compound, system, method, remark, Si···N separation of the attacked centre and the leaving atom [Å], d(Si–N) between the attacked atom and the N from the molecule [Å], distance d(N–H) between the molecule's N and the H being transferred [Å], N···H distance (leaving atom to transferred atom) [Å]
"silicon-rich a-SiN:H ([H] = 13 at.%, cell composition Si52N56H16)", "reaction Si-N + NH3 → Si-NH2 + H-N of one molecule with one Si-N bond, at one 1.75 Å bond picked for a low transition state, with the attacked Si bonded to 3 N and 1 Si, and the leaving N to 1 H and 2 Si at angles of 109° and 123° to the bond, in the product", r2SCAN+rVV10, the glass is a bond-switching model; the attacked bond doesn't fully break, 2.09, 1.73, 2.55, 1.02